Formula  Space group  System  experimental value  Theory  Remark  Electron affinity [eV]
Bi2Sb2SeTe5  -  neutral Bi-on-Sb antisite in a sheet, 20-atom cell  -  PW91  -  4.43
SiO2  -  film, in (001) orientation,, thickness: approx. 7 Å  -  r2SCAN+rVV10  -  4.36
Zn3CdCl8  R-3m  sheet, 1 layer  -  rev-vdW-DF2  -  3.78
InP  -  film, in (110) orientation,, thickness: approx. 8 Å  -  HSE06@PBE  -  3.80
CaPbTe2  R-3m, rhombohedral  (11-20) surface, thickness t = 4.5 Å  -  PBEsol  -  2.92
Cu3AlIn2O6  C2/m, monoclinic  (010) surface, thickness t = 4.7 Å  -  PBEsol  -  3.95
Mn2V2O7  C2/m, monoclinic  (110) surface, thickness t = 5.0 Å  Mn2V2O7 (phase not stated): electron affinity = 3.9 eV (intrinsically n-doped film, UPS and optical gap)  PBEsol  -  4.89
Cs2TiCl3Br3  R3m, rhombohedral  (11-20) surface, thickness t = 11.1 Å  -  HSE06  -  4.37
Na2LiF3  P-3m1, trigonal  (10-10) surface, thickness t = 8.2 Å  -  PBE+D4  -  1.67
MgZnO2  R3m, rhombohedral  (11-20) surface, thickness t = 6.5 Å  -  r2SCAN+rVV10  -  3.31
Ga2AlNP2  -  (010) film, about 7 Å thick (on the ordered crystal's own axes)  -  HSE06@PBE  -  3.50
BiSb3Te6  Cm, monoclinic  2D sheet, 1-layer-thick film  -  PBE+D3(BJ)  -  4.20
MoS2  -  point defect Mo_S^{0} in a sheet, 36-site supercell  -  HSE06@PBE  doubtful  3.91
GeSe2  I-42d, tetragonal  (110) surface, thickness t = 12.8 Å  -  PBE  -  4.67
HfZrO4  Pmmn, orthorhombic  (010) surface, thickness t = 5.3 Å  -  PBE  -  1.86
t-HfO2  -  (100) surface, thickness t = 3.6 Å  HfO2 (phase not stated): electron affinity = 2.5 eV  PBE  -  2.17
In6P3SbAs2  P31m, trigonal  (10-10) surface, thickness t = 6.4 Å  -  PBEsol  -  4.35
In3GaSe3S  -  2D sheet  -  PBEsol  doubtful  4.38
AlB2P3  Cmc2_1, orthorhombic  (110) surface, thickness t = 10.3 Å  -  PBE0@PBE  -  3.51
As2Te3  -  point defect V_Te^{0} (site 2 of 2) in a sheet, 30-site supercell  -  HSE06@PBE  -  3.61
diamond-cubic Ge  Fd-3m, cubic  (111) surface, film thickness: 13.1 Å, termination: H  -  PBEsol  -  4.06
Na2S  Pnma, orthorhombic  (010) surface, thickness t = 4.3 Å  -  LDA  -  1.85
γ-GaSe  R3m  sheet, 4 layers  GaSe (phase not stated): electron affinity = 3.35 eV  r2SCAN  doubtful  3.95
YScN2  P4/mmm, tetragonal  (110) surface, thickness t = 4.7 Å  -  r2SCAN  -  2.12